First-principles data

1. vapor-phase ligand metathesis of MoBr4 with SiH2Cl2 giving MoBr3Cl and SiH2BrCl: CCSD(T)//ωB97X-D3(BJ) (remark: not checked against measurements) reaction enthalpy at 298 K 15.2 kJ/mol
2. the gas-phase reaction HCN → CN + H: CCSD(T)//PBE0-D3(BJ) (remark: a large T1 diagnostic) reaction enthalpy at 298 K 526.6 kJ/mol
3. gas-phase reaction IrO2 → Ir + O2: PBE0-D3(BJ) (remark: not checked against measurements; spin-orbit coupling is treated only roughly) reaction enthalpy at 298 K 428.7 kJ/mol, reaction entropy at 298 K and 1 bar 120 J/(mol K)
4. gas-phase reaction AlH2(CH2CHCH2) → AlH2 + CH2CHCH2: ωB97M(2)//PBE0-D3(BJ) (remark: not checked against measurements) reaction enthalpy at 298 K 296.7 kJ/mol
5. gas-phase reaction SiH3(NSi2H6) + NH3 → SiH3(NH2) + disilazane, NSi2H6: disilylamido: PBE0-D3(BJ) (remark: not checked against measurements) reaction enthalpy at 298 K 15.6 kJ/mol, reaction entropy at 298 K and 1 bar 26 J/(mol K)
6. gas-phase reaction BBr3 + H2S → BBr2(SH) + HBr: CCSD(T)//PBE0-D3(BJ) (remark: not checked against measurements) reaction enthalpy at 298 K -5.6 kJ/mol
7. gas-phase reaction Al(CH3CH(CH3)O)(CH3)2 + SiH(NH2)3 → AlH(CH3)2 + Si(NH2)3(OCH(CH3)2), second reactant: a molecular model of a hydride on nitride; surface modeled: silicon nitride: PW6B95-D3(BJ)//ωB97X-D3(BJ) (remark: not checked against measurements) reaction enthalpy at 298 K 23.1 kJ/mol
8. the gas-phase reaction MoOF4 + Si(OCH3)(OSiH3)3 → MoO(CH3O)F3 + SiF(OSiH3)3, second reactant: a molecular model of a methoxy group; surface modeled: silica: PBE0-D3(BJ)//ωB97X-D3(BJ) (remark: not checked against measurements) reaction enthalpy at 298 K -43.6 kJ/mol
9. gas-phase reaction Mo(acac)3 + NH3 → Mo(NH2)(acac)2 + Hacac, acac: acetylacetonato: PBE0-D3(BJ) (remark: not checked against measurements) reaction enthalpy at 298 K 150.8 kJ/mol, reaction entropy at 298 K and 1 bar 66 J/(mol K)
10. the gas-phase protolysis Ru(C2H5)Cp(CO)2 + HI → Ru(C2H5)I(CO)2 + CpH: PW6B95-D3(BJ)//ωB97X-D3(BJ) (remark: the same calculation in ωB97M-V missed its lab check on transition metals' reaction enthalpies) reaction enthalpy at 298 K 71.4 kJ/mol
11. the gas-phase protolysis CuCl + N2H4 → Cu(NH2NH) + HCl: CCSD(T)//ωB97X-D3(BJ) (remark: the same calculation in ωB97M-V missed its lab check on transition metals' reaction enthalpies) reaction enthalpy at 298 K 139.2 kJ/mol
12. gas-phase reaction GeCl3(NEt2) → GeHCl3 + EtN=CHMe: CCSD(T)//PBE0-D3(BJ) (remark: not checked against measurements) reaction enthalpy at 298 K 99.4 kJ/mol
13. gas-phase reaction HfCp2Cl2 + cyclo[NHSiH2NHSiH2] → Hf(NHSiH2NHSiH2Cl)Cp2Cl, second reactant: a molecular model of a silazane ring of two Si; surface modeled: silicon nitride: r²SCAN-D4//ωB97X-D3(BJ) (remark: not checked against measurements; a structure keeps a stray imaginary mode) reaction enthalpy at 298 K -62.2 kJ/mol
14. gas-phase insertion pathway from NbCl5 + SiF2 to Nb(SiClF2)Cl4: PBE0-D3(BJ)//ωB97X-D3(BJ) (remark: the same calculation in ωB97M-V missed its lab check on transition metals' reaction enthalpies) reaction enthalpy at 298 K -147.3 kJ/mol
15. gas-phase reaction AlH2F → AlHF + H: optB88-vdW//PBE0-D3(BJ) (remark: not checked against measurements) reaction enthalpy at 298 K 342.4 kJ/mol
16. gas-phase reaction cyclo[C(CH(CH3)2)CH2CH2CH(CH3)CH2CH] → cyclo[C(C(CH2)(CH3))CH2CH2CH(CH3)CH2CH] + H2: optB88-vdW//PBE0-D3(BJ) (remark: not checked against measurements) reaction enthalpy at 298 K 91.3 kJ/mol
17. gas-phase reaction HfCpCl3 + SiH(OSiH3)3 → Hf(Si(OSiH3)3)Cl3 + CpH, second reactant: a molecular model of a hydride; surface modeled: silica: PW6B95-D3(BJ)//ωB97X-D3(BJ) (remark: not checked against measurements; the new group bends back onto the metal, which a surface may not allow) reaction enthalpy at 298 K 237.7 kJ/mol
18. the gas-phase oxidative addition RhCl(PF3) + N2H4 → Rh(NH2)2Cl(PF3): PBE0-D3(BJ)//ωB97X-D3(BJ) (remark: the same calculation in ωB97M-V missed its lab check on transition metals' reaction enthalpies; the path may end in a higher isomer of the product) reaction enthalpy at 298 K -177.4 kJ/mol
19. homogeneous gas-phase silylation step SiHCl3 + Si2H6 → SiH3SiCl3 + SiH4: PW6B95-D3(BJ)//ωB97X-D3(BJ) (remark: not checked against measurements) reaction enthalpy at 298 K -3.6 kJ/mol
20. gas-phase reaction ZnH2 + H2S → ZnH(SH) + H2: ωB97M-V//PBE0-D3(BJ) (remark: not checked against measurements) reaction enthalpy at 298 K -80.0 kJ/mol, Gibbs energy of reaction at 298 K and 1 bar -78 kJ/mol, Gibbs energy of reaction at 500 K and 1 bar -77 kJ/mol, Gibbs energy of reaction at 700 K and 1 bar -77 kJ/mol
21. gas-phase reaction Ru(Me-amd)2(CO)2 → Ru(Me-amd)2(CO) + CO, Me-amd: N,N'-dimethylacetamidinate: PBE0-D3(BJ) (remark: the same calculation in ωB97M-V missed its lab check) reaction enthalpy at 298 K 186.7 kJ/mol, reaction entropy at 298 K and 1 bar 176 J/(mol K)
22. gas-phase ligand exchange BCl3 + Al(N(CH3)2)3 → BCl2N(CH3)2 + Al(N(CH3)2)2Cl: r²SCAN-D4//ωB97X-D3(BJ) (remark: not checked against measurements) reaction enthalpy at 298 K -146.1 kJ/mol
23. the gas-phase reaction WF6 + Si(OH)2(OSiH3)2 → W(OSi(OH)(OSiH3)2)F5 + HF, second reactant: a molecular model of a geminal silanol; surface modeled: silica: r²SCAN-D4//ωB97X-D3(BJ) (remark: not checked against measurements) reaction enthalpy at 298 K -6.9 kJ/mol
24. vapor-phase ligand metathesis of MoBr4 with AlH3 giving MoHBr3 and AlH2Br: PW6B95-D3(BJ)//ωB97X-D3(BJ) (remark: not checked against measurements) reaction enthalpy at 298 K -37.5 kJ/mol
25. gas-phase reaction HfI4 + HOSiH2OSiH2OH → Hf(OSiH2OSiH2OH)I3 + HI, second reactant: a molecular model of a pair of neighbouring silanols; surface modeled: silica: PBE0-D3(BJ)//ωB97X-D3(BJ) (remark: not checked against measurements; the new group bends back onto the metal, which a surface may not allow) reaction enthalpy at 298 K -58.2 kJ/mol
26. gas-phase reaction vtms → CH3CHCH2 + Si(CH3)2, vtms: vinyltrimethylsilane, SiC5H12: r²SCAN+rVV10//PBE0-D3(BJ) (remark: not checked against measurements) reaction enthalpy at 298 K 276.1 kJ/mol
27. gas-phase reaction POF3 → PF3 + O: ωB97M(2)//PBE0-D3(BJ) (remark: not checked against measurements) reaction enthalpy at 298 K 536.5 kJ/mol
28. gas-phase reaction Ir(CH2CHCHCH2)Cp → IrCp + CH2CHCHCH2: ωB97M-V//PBE0-D3(BJ) in PySCF (remark: not checked against measurements) reaction enthalpy at 298 K 438.3 kJ/mol
29. Ni(CH2CHCH2)2 + HCOOH → Ni(CH2CHCH2)(HCOO) + CH3CHCH2 (gas-phase protonolysis): PBE0-D3(BJ)//ωB97X-D3(BJ) (remark: the same calculation in ωB97M-V missed its lab check on transition metals' reaction enthalpies) reaction enthalpy at 298 K -30.5 kJ/mol
30. gas-phase reaction Al(CH2CHCH2)(N(CH3)2)2 → Al(N(CH3)2)2 + CH2CHCH2: ωB97M(2)//PBE0-D3(BJ) (remark: not checked against measurements) reaction enthalpy at 298 K 288.2 kJ/mol
31. gas-phase protolysis ZnCl2 + HN(CH3)2 → Zn(N(CH3)2)Cl + HCl: PW6B95-D3(BJ)//ωB97X-D3(BJ) reaction enthalpy at 298 K 116.3 kJ/mol
32. gas-phase reaction Al(N(CH3)2)2(MeCp) → AlH(N(CH3)2)2 + cyclo[C(CH2)CHCHCHCH]: ωB97M-V//PBE0-D3(BJ) (remark: not checked against measurements) reaction enthalpy at 298 K 177.3 kJ/mol